First-principles data

Crystal, Space group, System, Functional, Remark, Result
InGaZnO4 (amorphous), -, "Ga atom (bonded to 4 O; 3.34 Å from the defect) at an O vacancy (charge +2; the missing O was bonded to 3 In and 1 Zn; nearest metals Zn at 1.7 Å, In at 2.2 Å, In at 2.3 Å, Ga at 3.1 Å and Ga at 3.3 Å)", LAK on r²SCAN geometries, such values missed their lab check; a learned potential made the glass; includes a lasting rearrangement of the glass, ⁷¹Ga quadrupole coupling constant (C_Q) 21.7 MHz
"fluorinated ZnO(10-10) in the wurtzite structure, 11.9×10¹⁴ F/cm²", -, "reaction Zn(CH3COO)* + F* + CH3COOH(g) → Zn(CH3COO)2* + HF(g) at a top Zn atom (originally bonded to 4 F and 1 O), 1.34 nm² cell", r²SCAN+rVV10, "not checked against measurements; the surface is metastable, as it has a lower form", ΔE of ligand uptake -0.94 eV
ethanethiol molecule adsorbed on the clean (110) surface of NiAl, -, "coverage 1.08 per nm², intact", r²SCAN+rVV10, -, shortest S-Ni bond length between adsorbate and surface 2.23 Å; maximum adsorption-induced S–C bond length change 0.011 Å
reaction Ru(chd)(CO)3* + O* → Ru(CO)3* + cyclo[CH(O)CH2CH2CHCHCH]* on Ru(0001) precovered with 7.5 O per nm², -, "1.59 nm² cell, chd: 1,3-cyclohexadiene", optB88-vdW//rev-vdW-DF2, "the same calculation in rev-vdW-DF2 missed its lab check on clean surfaces' barriers; the barrier may be too high, as the path starts above the reactants' lowest state; only an estimate, as no saddle converged", activation barrier from reactants adsorbed at infinite separation 3.19 eV
the gas-phase protolysis TiCl4 + HCOOH → Ti(HCOO)Cl3 + HCl, -, -, PW6B95-D3(BJ) on a saddle from the learned potential OrbMol-v2, not checked against measurements; DFT didn't confirm this saddle, electronic energy of the singlet transition state relative to the separated reactants 19.3 kJ mol⁻¹
splitting of surface-bound PH into adsorbed hydrogen and phosphorus atoms on Al/Rh-terminated RhAl(110), -, -, optB88-vdW//rev-vdW-DF2, the same calculation in rev-vdW-DF2 missed its lab check, activation energy from the adsorbed reactant 0.28 eV
parallel-oriented vdW heterobilayer of SnS2 on GaS whose stacking order changes from AbbA BcA to AbbA CaB by in-plane translation, -, "sites lettered from the bottom, anions in capitals, strained to a common lattice", rev-vdW-DF2, not checked against measurements; sensitive to the choice of valence shells, interlayer binding energy (in AbbA BcA stacking) 16.24 meV/Å²; sliding barrier (out of AbbA BcA stacking) 15.69 meV per unit cell; sliding barrier per area (out of AbbA BcA stacking) 1.371 meV/Å²; sliding barrier (out of AbbA CaB stacking) 12.69 meV per unit cell; peak interlayer shear stress (out of AbbA BcA stacking) 309 MPa
monoclinic P21/c Hf0.5Zr0.5O2 with 6.25% cation-site Y doping and 1.56% of O sites vacant for charge compensation, -, "clamped to the polar phase's (001) plane at 0% biaxial strain, in its own lowest orientation, one quasi-random Hf15Zr15Y2O63 cell", r²SCAN+rVV10, -, effective number of nearest neighbors of O 3.4; mean bond length of oxygen atoms 2.134 Å
amorphous indium gallium zinc oxide with an atomic ratio of In:Ga:Zn = 1:1:2, -, "O atom (bonded to 2 In and 2 Zn at 1.91 to 2.32 Å), defect-free, quenched sample 4", HSE06 on r²SCAN geometries, such values missed their lab check; a learned potential made the glass, ¹⁷O C_Q -2.70 MHz
a-SiO_x with x = 1.75 (simulation cell: Si40O70), -, "one H2O molecule, at one cell's lowest site, centred 2.71 Å from the nearest atom of the undisturbed glass, closest contact H to O 1.90 Å", r²SCAN+rVV10, not checked against measurements; the glass is a bond-switching model, "incorporation energy E_inc (free-gas reference, negative means bound) -0.64 eV; zero-point correction to the dissolution energy 0.10 eV"
the gas-phase reaction Y(iPr-amd)3 → Y(iPr-amd)2 + iPr-amd, -, "iPr-amd: N,N'-diisopropylacetamidinato", ωB97M-V//PBE0-D3(BJ), not checked against measurements; the functionals disagree widely, BDE at 298 K 517.9 kJ mol⁻¹; G(products) − G(reactants) at 298 K and 1 bar 448 kJ mol⁻¹; G(products) − G(reactants) at 500 K and 1 bar 399 kJ mol⁻¹; G(products) − G(reactants) at 700 K and 1 bar 350 kJ mol⁻¹
gaseous SbMe2(NCO), -, -, PBE0-D3(BJ), -, "Sb-C bond distance, center to ligand 2.142 Å; Sb-N bond distance, center to ligand 2.046 Å; central Sb atomic charge from intrinsic atomic orbitals 0.96 e; QTAIM atomic charge q(Sb) at the central atom 1.34 e"
SiGe, #216, "germanium recoil atom, bonded to 4 Si, 144-atom cell at 0 K, kicked along [-0.08 -1 -0.75], 33° from pointing at a bonded neighbour, on a line that passes 0.6 Å from the Ge atom 3.9 Å ahead, one trajectory after a recoil of 17.2 eV", r²SCAN molecular dynamics, -, PKA displacement at t = 663.88 fs 1.17 Å
bare Pt(111), -, "reaction MoCl5 → MoCl4* + Cl* at a full inhibitor layer of acetic acid (bound by AcOH → C2H3O2* + ½ H2; 7.2 per nm²), less one molecule per cell,, 1.67 nm² cell", r²SCAN+rVV10, "not checked against measurements; the adsorbed precursor is ionized, so this holds only at about one per cell; the inhibitors move aside, over an unknown barrier", activation barrier from the adsorbed state 1.41 eV
amorphous indium-zinc oxide (1:1 In:Zn), -, "O atom (bonded to 1 In and 3 Zn; 2.91 Å from the defect) at an O vacancy holding one H (charge +1; as H on metal; the missing O was bonded to 3 In and 1 Zn; nearest metals Zn at 1.9 Å, In at 2.2 Å, In at 2.6 Å, In at 2.7 Å and Zn at 2.7 Å)", LAK on r²SCAN geometries, such values missed their lab check; a learned potential made the glass, ¹⁷O C_Q 1.38 MHz
β-Si3N4(0001) with surface group densities of 6.0 nm⁻² (OH) and 6.0 nm⁻² (NH), -, "reaction MoF6 → MoF5* + F* (opening one of the surface's Si-N bonds), 1.50 nm² cell, gas at 10 Pa", transition-state theory on optB88-vdW//r²SCAN+rVV10, "r2SCAN+rVV10 missed its lab check on sticking probabilities; a lower path may exist; includes a surface proton's move; other bonds change too; the product can fall back, so it assumes a further step that takes 1 s; the slab has a lower form; with estimated vibrations", "log10 of the net rate per site in s⁻¹ at 150 °C, for this reaction in the absence of competing ones -25.8; log10 of the net rate per site in s⁻¹ at 250 °C, for this reaction in the absence of competing ones -21.9; log10 of the net rate per site in s⁻¹ at 350 °C, for this reaction in the absence of competing ones -20.4; log10 of the net rate per site in s⁻¹ at 450 °C, for this reaction in the absence of competing ones -19.4"
RhLa, #63, axes a < c < b, RPBE + Boltzmann transport with electron-phonon scattering, the same calculation in r2SCAN missed its lab check, "phonon-limited electrical resistivity along a at 295 K 34.1 micro-ohm cm; b-axis phonon-limited resistivity at 295 K 43.8 micro-ohm cm; ρ_ph along the c axis at 295 K 19.9 micro-ohm cm; phonon-limited ρ (295 K, from direction-averaged σ) 29.3 micro-ohm cm; phonon-limited electron mean free path at 295 K, calculated as ρλ divided by the phonon-limited resistivity 10.2 nm"
an adatom of Au on free-standing monolayer MoS2 (2H) under 2% biaxial compression, -, -, r²SCAN+rVV10, not checked against measurements, binding energy of the free neutral atom to the sheet (positive if bound) 1.03 eV
gas-phase reaction AlH2(NEt2) → AlH + HNEt2, -, -, PBE0-D3(BJ), not checked against measurements, ΔH_298K for the reaction 207.0 kJ mol⁻¹; entropy change of the reaction at 298 K and 1 bar 146 J/(mol K)
reaction Mo((CH3)3CNH)N* → Mo((CH3)3CN)N* + H* on Mo/N-terminated β-Mo2N(001), -, -, RPBE//rev-vdW-DF2, this method puts whole depositions too far uphill; the program warned about an electronic state, "reaction energy E_rxn, non-interacting separate adsorbates -0.04 eV"
baddeleyite-type HfO2, -, "substitutional Nb impurity at the Hf site, charge -1, spin 1, about C1 symmetry, nucleus: Hf with 7 O at 2.06 to 2.25 Å, 3.38 Å from the atom with the most spin", HSE06, hardly checked against measurements for such a metal; the isotropic part lacks core polarization, isotropic hyperfine coupling constant of ¹⁷⁷Hf 3.32 MHz; ¹⁷⁷Hf anisotropic hyperfine parameter b (A∥ = a + 2b) 0.19 MHz
3C-SiC, -, "substitutional La impurity at the C site, with the pure elements as reservoirs", HSE06, an unsure finite-size correction; a hybrid suits this metal reservoir poorly; not checked against measurements, "E_f(q = +5, E_F = E_VBM) 6.87 eV"
alpha-quartz SiO2, -, "C interstitial defect, in its lowest form at each charge", HSE06, not checked against measurements, "algebraically smallest eigenvalue of P_ij, the elastic dipole tensor, in the 0 charge state (positive if the crystal expands) 0.7 eV; middle principal value of the elastic dipole tensor P_ij at q = 0 (positive = expands the crystal) 3.9 eV; elastic dipole tensor, max. principal value (q = 0, > 0 for expansion) 7.1 eV"
Co, #194, "H(i) migration, ferromagnetic, at the highest saddle for diffusion in three dimensions, H next to 3 Co", RPBE, "rough, from a coarse k-mesh", V_rel 3.1 Å^3
HfZrO4, Pc, "Co migration by the interstitial mechanism, an ordered alloy, path: the lowest for long-range travel along one line, charge 0", r2SCAN, a rival form or path lies close; the supercell may bias an open shell's anisotropy; not checked against measurements, "strain derivative of the migration barrier for biaxial strain in the (001) plane (tensile positive) -109 meV/%; dE_m/dε (uniaxial stress ∥ [100], tensile ε > 0) -45 meV/%"
an isolated pair of neutral La and Tl atoms, -, "lowest electronic state found, head-on collision, by centre-of-mass energy", scalar-relativistic MP2, "not checked against measurements; lacks spin-orbit coupling, which matters here", r_min at 1 eV 2.327 Å; r_min at 3 eV 2.171 Å; r_min at 10 eV 1.920 Å; r_min at 30 eV 1.638 Å; r_min at 100 eV 1.315 Å
CaSi, #63, "vacancies created by randomly removing Ca atoms, 6.2 per 100 lattice sites, or 12% of the Ca sites", PBEsol, -, typical spacing from one calcium atom to the closest other calcium atom 3.54 Å; typical nearest-neighbor distance from Ca to Si 3.02 Å; typical spacing from one silicon atom to the closest other silicon atom 2.40 Å
gas-phase reaction ScCl2(NH2) → ScCl2 + NH2, -, -, a collision-limit estimate on CCSD(T)//PBE0-D3(BJ), not checked against measurements, log₁₀ of the upper-bound high-pressure-limit rate coefficient in s⁻¹ at 200 °C -29.6; log₁₀ of the upper-bound high-pressure-limit rate coefficient in s⁻¹ at 300 °C -21.3; log₁₀ of the upper-bound high-pressure-limit rate coefficient in s⁻¹ at 400 °C -15.5
H substituting for N at the 180° domain wall on (10-10) in wurtzite AlN, -, "the zigzag inversion boundary IDB*, charge +2, one defect per 93 Å² of wall, wall moving held flat", r²SCAN+rVV10, not checked against measurements, "barrier to domain-wall motion in the defect-free reference, same wall area 3.109 eV"
splitting of chemisorbed SiBr3I into adsorbed SiBr3 and an iodine adatom on Si-terminated TaSi2(10-12), -, -, rev-vdW-DF2, not checked against measurements; the surface itself rearranges, "reaction energy E_rxn, non-interacting separate adsorbates -1.61 eV"
isolated Cu adatom on a pseudomorphic Pd monolayer on W(110), -, -, RPBE, not checked against measurements; the added element's arrangement is assumed, hopping barrier along the easiest diffusion direction 0.209 eV
amorphous indium gallium zinc oxide with an atomic ratio of In:Ga:Zn = 1:1:4, -, "O atom (neighbours Ga at 1.85 Å (which has 4 O), Zn at 2.01 Å (4 O), Zn at 2.01 Å (5 O), Zn at 2.03 Å (4 O)), defect-free, quenched sample 4", HSE06 ΔSCF on r²SCAN geometries, not checked against measurements; a learned potential made the glass, ΔBE(O 1s) relative to the O mean in the defect-free film 0.61 eV